DFT results

| crystal | space group | system | functional | remark | result |
|---|---|---|---|---|---|
| a-InGaZnO$_4$ | - | O atom (neighbours Zn at 1.95 Å (which has 5 O), In at 2.10 Å (6 O), In at 2.10 Å (5 O); H at 2.25 Å; 2.25 Å from the defect) at an O vacancy holding one H (charge -1; as H on metal; the missing O was bonded to 3 In and 1 Zn; nearest metals Zn at 1.6 Å, In at 1.9 Å, In at 2.4 Å, In at 2.4 Å and Ga at 3.5 Å) | r²SCAN | such values missed their lab check; a learned potential made the glass; metals trap two of the electrons, and in HSE06 such forms are almost never as stable as charge +1 | ¹⁷O quadrupolar coupling constant C_Q 4.10 MHz; asymmetry parameter η of the electric field gradient tensor 0.41 |
| H$_2$(a) → 2 H(a) over Mo(110) predosed with Br to 6.2 atoms/nm² | - | 1.12 nm² cell | r²SCAN+rVV10//rev-vdW-DF2 | the same calculation in rev-vdW-DF2 missed its lab check on clean surfaces' barriers | activation barrier relative to the adsorbed reactant 0.05 eV; reverse activation barrier from the separately adsorbed products 1.16 eV; apparent activation energy relative to the gas-phase reactant -0.36 eV; difference in gas-referenced transition-state energy between the covered and clean surfaces (covered − clean) 0.09 eV |
| monoclinic HfO2 | P21/c | F on O's site, threefold O site, charge +1 | GGA-PBEsol | - | d$_{NN}$(F–O) 2.47 Å; F–O stretching force constant for the nearest O atom 3.7 eV/Å²; d(F–O) for the 2nd closest O atom 2.53 Å; F–O stretching force constant for the 2nd nearest O atom 3.4 eV/Å² |
| amorphous SiO2 with 4.1 OH per nm² | - | reaction OH* + MeSH → SMe* + H2O (MeSH = methanethiol), 1.45 nm² cell, gas at 10 Pa | transition-state theory on optB88-vdW//r²SCAN+rVV10 | r2SCAN+rVV10 missed its lab check on sticking probabilities; one patch of a glass that a learned potential made; the adsorbed and transition states count from slightly different forms of the surface; the reference surface relaxed to a lower form; the slab has a lower form | Arrhenius parameter E$_a$ for the rate constant from the adsorbed state at 250 °C 1.76 eV; log10 of the surface reaction rate constant relative to the adsorbed state, k in s⁻¹, T = 250 °C -6.1 |
| reaction Ru(acac)3* → Ru(acac)2* + acac* on Ru(0001) precovered with 1.3 acac per nm² | - | 1.59 nm² cell, acac: acetylacetonate | RPBE//rev-vdW-DF2 | the barrier may be too high, as the path starts above the reactants' lowest state; DFT didn't follow the whole path; the reactant is unbound in this method, so this means little | activation barrier relative to the adsorbed reactant 0.68 eV |